{"formula": "Si(100)-(2×1)-H with singly H-terminated dimer atoms", "case": "reaction Si-H* + SiMe3Cl → Si-Cl* + SiHMe3 (ligand's swap with surface hydrogen), in-plane supercell area 1.18 nm²", "xc": "RPBE//r2SCAN+rVV10", "remark": "not checked against measurements; the saddle covers only part of the step", "barrier height referenced to the adsorbed state [eV]": 2.07, "TS energy vs. separated reactants [eV]": 2.36, "ΔE‡_rev (adsorbed products) [eV]": 1.91, "overall barrier height, largest energy difference between any state and a later, higher one, counting desorption [eV]": 2.36}
{"formula": "amorphous SiO2 surface with 4.1 OH nm⁻²", "case": "etch step (*O)SiF3 + HCl(g) → *OH + SiClF3(g) (HCl breaking the last Si-O back bond; once the site has reacted with 2 HF), reactant-state bonds at one Si centre: r(Si–F) = 1.57/1.57/1.57 Å, r(Si–O) = 1.59 Å, cell area = 1.45 nm²", "xc": "HSE06-D3(BJ)//r2SCAN+rVV10", "remark": "r2SCAN+rVV10 missed its lab check on barriers; one patch of a glass that a learned potential made; one site of one small amorphous model; the surface is metastable, as it has a lower form", "E(TS) − E(adsorbed state) [eV]": 1.55, "E_TS relative to the separated reactants [eV]": 0.96, "barrier for the reverse step, starting from the adsorbed products [eV]": 0.66}
{"formula": "Si0.5Ge0.5(100)-2×1 capped with one F per dimer atom", "case": "etch step (*Ge)SiF3 → *GeF + SiF2(g) (SiF2 leaving; once the site has reacted with 2 F2), reactant-state bonds at one Si centre: r(Si–F) = 1.56/1.59/1.59 Å, r(Si–Ge) = 2.36 Å, cell area = 1.22 nm²", "xc": "HSE06-D3(BJ)//r2SCAN+rVV10", "remark": "r2SCAN+rVV10 missed its lab check on barriers; a lower path may exist; one random arrangement of the alloy; other bonds change too; the products lie above the transition state; the saddle covers only part of the step; the saddle may be that of another motion", "kinetic barrier [eV]": 2.71, "maximum energy climb along the path through desorption, from any state to a later one [eV]": 3.36}
{"formula": "amorphous Si3N4 with 4.3 NH2 and 4.3 NH per nm²", "case": "reaction N-H* + SiMe2(tBu)(NMe2) → N-SiMe2(tBu)* + HNMe2 (SiMe2(tBu)(NMe2) = (tert-butyl)(dimethylamino)dimethylsilane), 1.16 nm² cell", "xc": "HSE06-D3(BJ)//r2SCAN+rVV10", "remark": "r2SCAN+rVV10 missed its lab check on barriers; its edge-sharing tetrahedra may be unusually reactive; one patch of a glass that a learned potential made; the slab has a lower form", "surface reaction barrier starting from the adsorbed state [eV]": 1.58, "apparent activation energy relative to the separated reactants [eV]": 0.80}
{"formula": "bare TiN(100)", "case": "reaction [C2H3O2]* + MoF6 → F* + [C2H3O2]MoF5* at a full inhibitor layer of acetic acid (bound by AcOH → C2H3O2* + ½ H2; 5.6 per nm²), 1.78 nm² cell", "xc": "rev-vdW-DF2//r2SCAN+rVV10", "remark": "not checked against measurements; from a constrained structure, not a true saddle; its electronic state is in doubt; the adsorbed precursor is ionized, so this holds only at about one per cell", "surface reaction barrier starting from the adsorbed state [eV]": 0.97}